Simulation summary

formula, space group, system, theory, remark, result
CaSnTe2, R-3m, -, mBEEF, -, formation energy from the elements -0.97 eV/atom
HgGaBr4, P-1, at 3 gigapascals, r2SCAN+D3(BJ), -, lowest zone-center optical phonon frequency (negative if imaginary) 25.23 cm⁻¹
V2MoCu, Fm-3m, -, PBEsol, -, lowest zone-center optical phonon frequency (negative if imaginary) 179.6 cm⁻¹
Au2CaSnSe2Te2, C2, -, PBEsol, -, mh* (harmonic average over directions) 0.499 m₀; G_Hill 8.85 GPa; Hill Young's modulus EH 23.17 GPa; Poisson's ratio (Hill) 0.308; longitudinal wave speed cL in a polycrystal 2.139 km s⁻¹; transverse sound velocity vt of the polycrystalline aggregate 1.126 km s⁻¹
Ba2CaRuO6, I4/m, -, r2SCAN, not the ground state; doubtful, single-crystal elastic constant C13 78.63 GPa; single-crystal elastic constant C33 209.6 GPa; single-crystal elastic constant C44 49.07 GPa; max. atomic spin moment ms 1.202 μB; Poisson's ratio (Hill) 0.297; longitudinal wave speed cL in a polycrystal 5.832 km s⁻¹
ScO2, P-1, -, HSE06, -, electronic DOS in a window of about ±0.2 eV centered on the Fermi energy 0.108 states/eV per atom
Sc3Sb, Pm-3n, -, r2SCAN, -, volume 22.8 Å³/atom
MgTiZn, P4/nmm, on the lattice of MgHfZn, SOGGA11, -, electronic DOS in a window of about ±0.2 eV centered on the Fermi energy 0.827 states/eV per atom